DFT results

SbTeSe<sub>4</sub> [P2/m]
functional: rev-vdW-DF2
average volume per atom: 26.9 Å³/atom

Sr<sub>3</sub>Bi<sub>2</sub>S<sub>4</sub>Te<sub>2</sub> [R-3m]
functional: r2SCAN+D4
electron effective mass m*: 0.22 m₀

C<sub>4</sub>H<sub>12</sub>F<sub>4</sub>O<sub>2</sub>Se<sub>2</sub>Sn<sub>2</sub> [P-1]
functional: HSE06+D3
average volume per atom: 12.3 Å³/atom

HfO<sub>3</sub> [Cmcm], (010) plane strained biaxially by -0.5%
functional: r2SCAN+D3(BJ)
longest O–X distance (X = first-shell neighbor): 2.176 Å
lattice strain Δd/d<sub>0</sub> of the (010) planes: 0.439 %

Mn5Co6Al [Cmmm]
functional: SevenNet-l3i5 (machine-learned potential)
remark: without LO-TO splitting
top zone-centre optical mode: 328 cm^-1

cubic Laves phase ZrCo<sub>2</sub>
functional: LDA
near-Fermi-level density of states (DOS, window half-width ≈ 0.2 eV): 1.262 states/eV per atom

magnesium cyanamide [R-3m], uniaxially strained by -1% along [0001]
functional: HSE06
electron effective mass m*: 0.87 m₀

Sc<sub>8</sub>BiSbTe<sub>6</sub> [Fmm2], uniaxially strained by -2% along [010]
functional: HSE06
calculated band gap: 0.00 eV

Mn<sub>5</sub>B<sub>2</sub>Ga [I4/mcm]
functional: SevenNet-0 (machine-learned potential)
polycrystalline shear modulus in the Voigt-Reuss-Hill approximation: 54.15 GPa
Young's modulus (Voigt–Reuss–Hill average): 147.1 GPa
elastic stiffness constant C<sub>11</sub>: 255.6 GPa
elastic stiffness constant C<sub>12</sub>: 175.2 GPa
elastic stiffness constant C<sub>13</sub>: 133.0 GPa
elastic stiffness constant C<sub>33</sub>: 199.6 GPa

Hf3Ru3GeSi2 [P-62m]
functional: optB88-vdW
near-Fermi-level density of states (DOS, window half-width ≈ 0.2 eV): 0.427 states/eV per atom

CuGaSiSe<sub>4</sub> [Ama2]
functional: HSE06
calculated band gap: 0.56 eV

MnGa<sub>2</sub>Al<sub>6</sub> [P-62c]
functional: PBEsol+DMFT
maximum dynamically screened moment of a d shell in the paramagnetic state: 0.592 Bohr magnetons
maximum equal-time d-shell moment: 2.062 Bohr magnetons
ratio of the quasiparticle effective mass to the band mass: 1.564